Calculated properties

In₃PAsSb [Pm] by DFT-PBEsol → energy of formation -0.13 eV/atom
MgLi5 [P-62m] by OFR2 → energy of formation -0.02 eV/atom
PrAgAl₃ [I4mm] by DFT-PBEsol → energy of formation -0.37 eV/atom
Zr₃W₂ [I4/mmm], [001] axis strained uniaxially by -1.6% by r²SCAN+SOC → volume 19.7 Å³/atom
YTaO4 [P-4m2] by DFT-PBEsol → hole mass (harmonic mean over directions) 1.330 m_e
chalcopyrite AgInTe₂, under 1 GPa pressure by HSE12 → calculated smallest direct gap 1.308 eV; vs observed: AgInTe2 (I-42d) at ambient pressure: smallest direct gap = 1.12 eV (300 K, absorption)
ZrSi₃C₂Ge₂ [P4̄m2] by mTASK → density of states within about 0.2 eV of the Fermi level 0.230 states/eV per atom
Ga₂SiGeO₆ [P31m], under 12 GPa pressure by SevenNet-0 (machine-learned potential) → volume 11.5 Å³/atom